DFT results

[DFT (PBEsol)] Cu2CoTi3S8 (space group R-3m), P substituting for S (next to 1 Cu and 3 Ti), 1 in 16: mean density of states in a window of roughly ±0.4 eV centred on EF = 0.426 states/eV per atom, total magnetization of the cell = 0.000 Bohr magnetons, highest spin moment of any atom = 0.000 Bohr magnetons
[DFT (PBEsol)] Ta3WTi2C6 (space group P-1): mean density of states in a window of roughly ±0.4 eV centred on EF = 0.333 states/eV per atom
[DFT (PBEsol)] SrCuO2 (space group Cmcm), Zn substituting for Cu, 1 in 8: mean density of states in a window of roughly ±0.4 eV centred on EF = 0.210 states/eV per atom
[r2SCAN+SOC] ordered Hf0.5Zr0.5C (space group P-3m1), neutral Zr-site vacancy (site 1 of 2), supercell size: 36 atoms: mean density of states in a window of roughly ±0.4 eV centred on EF = 0.282 states/eV per atom
[r2SCAN meta-GGA] AlB2-type VB2 (space group P6/mmm), W substituting for V, 25% W: mean density of states in a window of roughly ±0.4 eV centred on EF = 0.392 states/eV per atom
[HISS] skutterudite LaRu4As12, Sn substitutional on As, 1 in every 24 substituted: mean density of states in a window of roughly ±0.4 eV centred on EF = 0.243 states/eV per atom
[DFT (PBEsol)] InSn2Se4 (space group I-42d): mean density of states in a window of roughly ±0.4 eV centred on EF = 0.288 states/eV per atom
[HSE06 hybrid DFT] Y8GaGe3Te4 (space group R-3m), neutral Ge-on-Te antisite (site 2 of 2), 32-atom cell: mean density of states in a window of roughly ±0.4 eV centred on EF = 0.398 states/eV per atom
[HSEsol] Hf5Sn3 (space group P63/mcm), neutral B interstitial defect, supercell size: 32 atoms: mean density of states in a window of roughly ±0.4 eV centred on EF = 0.418 states/eV per atom
[HISS] CaLa2CBi (space group P4/mmm), B substitutional on C, B doping level: 25%: mean density of states in a window of roughly ±0.4 eV centred on EF = 0.360 states/eV per atom
[DFT-LDA] Ti2Pt2Pd (space group P4/mbm), Ir substituting for Pt, 1 in 12: mean density of states in a window of roughly ±0.4 eV centred on EF = 0.739 states/eV per atom
[DFT (PBEsol)] Sc4Rh2Ga (space group R-3m), Al substitutional on Ga, 1 in every 4 substituted: mean density of states in a window of roughly ±0.4 eV centred on EF = 0.664 states/eV per atom
[SCAN+rVV10] MgNi2P2 (space group I4/mmm), Pt substituting for Ni, 1 in 10: mean density of states in a window of roughly ±0.4 eV centred on EF = 0.396 states/eV per atom
[HSE06 hybrid DFT] VNi2Al (space group P4/mmm), Pd substitutional on Ni, 1 in every 16 substituted: mean density of states in a window of roughly ±0.4 eV centred on EF = 0.603 states/eV per atom
[r2SCAN meta-GGA] Ba2SrAu (space group P4/mmm), neutral Au-site vacancy, supercell size: 32 atoms: mean density of states in a window of roughly ±0.4 eV centred on EF = 1.044 states/eV per atom
[HSEsol] Hf2CSi (space group P63/mmc), neutral Hf-site vacancy, supercell size: 32 atoms: mean density of states in a window of roughly ±0.4 eV centred on EF = 0.245 states/eV per atom
[HSE06 hybrid DFT] TaSi6C7 (space group R3m), N substitutional on C (site 2 of 7), N doping level: 4.76% (remark: doubtful: the average over energy may be far from the value at the Fermi level itself, and can even change the other way): mean density of states in a window of roughly ±0.4 eV centred on EF = 0.079 states/eV per atom
[r2SCAN meta-GGA] PdCuP2O7 (space group C2) (remark: not the ground state): mean density of states in a window of roughly ±0.4 eV centred on EF = 0.109 states/eV per atom, spin polarization ratio near the Fermi energy = -11.74 %, highest spin moment of any atom = 0.730 Bohr magnetons
[HSE06 hybrid DFT] La5Sn3O (space group P63/mcm), Mn substitutional on Sn, 1 in every 12 substituted: mean density of states in a window of roughly ±0.4 eV centred on EF = 0.470 states/eV per atom, total magnetization of the cell = 0.029 Bohr magnetons, highest spin moment of any atom = 4.278 Bohr magnetons
[r2SCAN+D3(BJ)-ATM] SrGaSi (space group I41md), neutral Sr-site vacancy, supercell size: 30 atoms: mean density of states in a window of roughly ±0.4 eV centred on EF = 0.336 states/eV per atom
[GFN1-xTB (tight binding)] 2H-NbS2 (space group P63/mmc) (remark: doubtful: it relaxed to a cell whose proportions differ from the given one's by over 8%): mean density of states in a window of roughly ±0.4 eV centred on EF = 1.016 states/eV per atom
[DFT-LDA] Sc7CBr12 (space group R3), Bi substitutional on Sc (6-fold site), Bi doping level: 14.3% (remark: doubtful: a missing or small moment may come from starting with too little spin, or none): mean density of states in a window of roughly ±0.4 eV centred on EF = 0.385 states/eV per atom
[r2SCAN meta-GGA] TiPtGa (space group P63/mmc): mean density of states in a window of roughly ±0.4 eV centred on EF = 0.626 states/eV per atom
[HSE12] Co3Ni5Ge8 (space group Pm), Sb substitutional on Ge (site 2 of 8), 1 in every 16 substituted: mean density of states in a window of roughly ±0.4 eV centred on EF = 0.196 states/eV per atom
[r2SCAN meta-GGA] Hf6FeNi (space group C2/m), neutral H interstitial defect, supercell size: 32 atoms: mean density of states in a window of roughly ±0.4 eV centred on EF = 0.940 states/eV per atom
[LDA (VWN)+SOC] PdAuSb4 (space group P4/mmm): mean density of states in a window of roughly ±0.4 eV centred on EF = 0.376 states/eV per atom
[r2SCAN+rVV10] Ti2TaNbAl10Hg2 (space group Pmm2), short dopant–dopant distance: mean density of states in a window of roughly ±0.4 eV centred on EF = 0.463 states/eV per atom
[rev-vdW-DF2] FePtNi5 (space group R3m): mean density of states in a window of roughly ±0.4 eV centred on EF = 1.345 states/eV per atom, spin polarization ratio near the Fermi energy = -54.56 %, highest spin moment of any atom = 2.530 Bohr magnetons
[r2SCAN meta-GGA] Ta6VFe (space group I4/mmm), neutral Ta-on-Fe antisite, 32-atom cell: mean density of states in a window of roughly ±0.4 eV centred on EF = 1.069 states/eV per atom
[HSE06 hybrid DFT] Sr2LaRh (space group Cm), neutral La interstitial, 36-atom cell: mean density of states in a window of roughly ±0.4 eV centred on EF = 0.708 states/eV per atom
[r2SCAN-L] Mo2GaC MAX phase, Li substitutional on Mo, 1 in every 16 substituted: mean density of states in a window of roughly ±0.4 eV centred on EF = 0.547 states/eV per atom
[r2SCAN meta-GGA] Ru6NiAl7 (space group R-3), Si substitutional on Al (next to 1 Ni and 7 Ru), 1 in every 14 substituted: mean density of states in a window of roughly ±0.4 eV centred on EF = 0.594 states/eV per atom